Simulation summary

With r2SCAN-L, we obtain for Zr6GeSb2 [P-62c] an electronic density of states near the Fermi level (within about 0.4 eV) of 0.597 states/eV per atom.
Calculations on FrCrF6 [R-3m] (no spin) with DFT-PBEsol (remark: doubtful: the average over energy may be far from the value at the Fermi level itself, and can even change the other way) yield an electronic density of states near the Fermi level (within about 0.4 eV) of 1.030 states/eV per atom.
Calculations on monoclinic Rh$_2$Y$_5$O$_{12}$ [C2/m, #12] (8 GPa) with DFT-r2SCAN yield an electronic density of states near the Fermi level (within about 0.4 eV) of 0.215 states/eV per atom, a spin polarisation near the Fermi level of -84.43 % and a max. atomic spin moment m$_s$ of 0.761 μB.
Calculations on Sn3Bi2Se3Te3 [C2/m] (+3% biaxial strain in the (010) plane) with DFT-r2SCAN yield an electronic density of states near the Fermi level (within about 0.4 eV) of 0.293 states/eV per atom, a strain energy of 17.37 meV atom⁻¹ and an average in-plane normal stress (+ tensile, − compressive) of 2.757 GPa.
Calculations on rhombohedral Co$_8$TiY$_3$ [R3m, #160] with OFR2 (remark: doubtful: the average over energy may be far from the value at the Fermi level itself, and can even change the other way) yield an electronic density of states near the Fermi level (within about 0.4 eV) of 1.041 states/eV per atom.
Calculations on orthorhombic AlCo$_4$Mn$_3$ [Cmmm, #65] (Cmmm ordering, 42% unlike pairs) with BEEF-vdW yield an electronic density of states near the Fermi level (within about 0.4 eV) of 0.735 states/eV per atom, a spin polarisation near the Fermi level of 67.16 % and a max. atomic spin moment m$_s$ of 2.779 μB.
Calculations on cubic Mn$_{23}$Si$_6$ [Fm-3m, #225] (1.5 GPa) with DFT-PBEsol yield an electronic density of states near the Fermi level (within about 0.4 eV) of 1.092 states/eV per atom, a spin polarisation near the Fermi level of 9.98 %, a shear modulus (VRH average) of 98.68 GPa, an E$_{VRH}$ of 254.7 GPa, a C11 of 300.7 GPa and a C12 of 153.9 GPa.
With MS-PBEl, we obtain for MgZr6Al [Cmmm] (P4/mmm order) an electronic density of states near the Fermi level (within about 0.4 eV) of 0.914 states/eV per atom.
With HISS, we obtain for tetragonal Ni$_{12}$Fe$_3$Mn [P4/mmm, #123] (in the MnPd$_3$Ni$_{12}$ lattice) an electronic density of states near the Fermi level (within about 0.4 eV) of 0.250 states/eV per atom, a spin polarisation near the Fermi level of -8.38 % and a max. atomic spin moment m$_s$ of 4.319 μB.
With DFT-r2SCAN, we obtain for rhombohedral Ga$_7$N$_2$As$_3$Sb$_2$ [R3m, #160] (1 GPa) an electronic density of states near the Fermi level (within about 0.4 eV) of 0.120 states/eV per atom.
With DFT-r2SCAN, we obtain for InCr4NiSe8 [F-43m] (remark: doubtful: the run may have ended in a false, metastable or unconverged electronic or spin state) an electronic density of states near the Fermi level (within about 0.4 eV) of 0.307 states/eV per atom, a spin polarisation near the Fermi level of -67.88 % and a max. atomic spin moment m$_s$ of 3.072 μB.
With DFT-r2SCAN, we obtain for Mn4Co8Sn3Si [R-3m] an electronic density of states near the Fermi level (within about 0.4 eV) of 0.460 states/eV per atom and a max. atomic spin moment m$_s$ of 3.451 μB.